When tetragonal Ni1 Si2 Ta1 in #123 is calculated with MACE-MPA-0 (machine-learned potential), the elastic constant C11 is 201.2 GPa, the elastic constant C12 is 205.7 GPa, the elastic constant C13 is 163.2 GPa, the elastic constant C33 is 288.8 GPa and the elastic constant C44 is 79.05 GPa.